First-principles data

Q: What does HSE06 ΔSCF on r²SCAN geometries give for an O atom (neighbours Ga at 1.83 Å (which has 4 O), Ga at 1.91 Å (5 O), Ga at 1.93 Å (6 O)) in amorphous Ga2O3 (defect-free, quenched sample 2) (remark: not checked against measurements; a learned potential made the glass)?
A: The O 1s core-level shift (CLS) from the mean O binding energy in the pristine film is 0.06 eV.

Task: estimate the LAK ΔSCF on r²SCAN geometries result for an O atom (bonded to 1 Ta at 2.12 Å and 3 Hf at 2.17 to 2.22 Å; 2.0 Å into the amorphous HfO2 from the electrode's outer plane) in a stack of a-HfO2 between two TaN(001) contacts (remark: atoms' shifts narrowly missed their lab check; one small model of the interface; the shift's zero is unsure by a few tenths of an eV).
Answer: O 1s peak shift toward higher binding energy from the average position in a-HfO2 at 3 to 5.5 Å from the metal surface 0.17 eV